Calculated properties

GeSiN2 in No. 156 by PBE+D3(BJ) => lowest q = 0 optical phonon frequency ν_opt (minus sign if imaginary) 146.9 1/cm
Mg3Hg3S5Se in No. 156 by PET-OMAD-S (machine-learned potential) => lowest q = 0 optical phonon frequency ν_opt (minus sign if imaginary) -75.41 1/cm
Ge9Si in No. 119, sheared by +2.4% between the [001] and [100] axes by PBEsol => lowest q = 0 optical phonon frequency ν_opt (minus sign if imaginary) 60.87 1/cm
WRuAl3 in No. 107 by PET-OMat-S (machine-learned potential) => lowest q = 0 optical phonon frequency ν_opt (minus sign if imaginary) 124.2 1/cm